Computed values

formula; system; method; remark; result
elementary step HCl* → Cl* + H* on the Al-terminated (110) surface of γ-phase TiAl; -; r²SCAN+rVV10//rev-vdW-DF2; "not checked against measurements; the slab's lower magnetic state isn't used"; energy of reaction with all species adsorbed separately -1.74 eV
CH2C(O)CHO(a) → CH2C(O)CO(a) + H(a) on the Cu(111) facet; -; RPBE//rev-vdW-DF2; not checked against measurements; energy of reaction with all species adsorbed separately 0.61 eV
amorphous WO3 with 4.1 OH per nm² (a model of tungsten's native oxide); reaction O-H* + HfI4 → O-HfI3* + HI, 1.46 nm² cell; r²SCAN+rVV10; "not checked against measurements; one patch of a glass that a learned potential made"; "reaction energy from the separated reactants to the adsorbed products -1.22 eV; energy of the separated products relative to the separated reactants -0.83 eV; by-product desorption energy 0.39 eV"
CCHCHCO(a) → CCCHCO(a) + H(a) on the Mo(110) facet; -; rev-vdW-DF2; not checked against measurements; energy of reaction with all species adsorbed separately 0.06 eV
hydrogenated amorphous silicon carbide (SiC:H) with 42% H (modelled as Si40C44H60); reaction Si-CH3 + HCl → Si-Cl + CH4 of one molecule with one Si-CH3 bond, mean over 3 typical bonds; r²SCAN+rVV10; "this method missed its lab check on reaction energies; the glass is a bond-switching model"; reaction energy ΔE (from the isolated molecule and bare glass, byproduct released as gas, negative if favorable) -1.29 eV
Rh(CH2CHCH2)2(a) → Rh(CH2CHCH2)(CH2CHCH)(a) + H(a) on the Rh(111) facet; -; optB88-vdW//rev-vdW-DF2; this method puts whole depositions too far uphill; energy of reaction with all species adsorbed separately -0.41 eV
transfer of one N(CH3)2 group from adsorbed Al(N(CH3)2)2(acac) to the Al/Co-terminated CoAl(110) surface to leave adsorbed Al(N(CH3)2)(acac); acac: acetylacetonate; rev-vdW-DF2; this method puts whole depositions too far uphill; energy of reaction with all species adsorbed separately -0.16 eV
SiH2F* → SiHF* + H* on Si/Ti-terminated Ti5Si3(0001); -; RPBE//rev-vdW-DF2; "not checked against measurements; the program warned about an electronic state; its magnetic state may differ from rev-vdW-DF2's"; energy of reaction with all species adsorbed separately -0.50 eV